Calculated properties

| formula | system | theory | d(P–B) at the defect (64-atom host supercell, 1 k-point) [Å] |
|---|---|---|---|
| zinc-blende SiGe | B_Ge-P_Si pair, ordered alloy, charge state 0, C_3v symmetry | HSE06 at r²SCAN's lattice | 2.084 |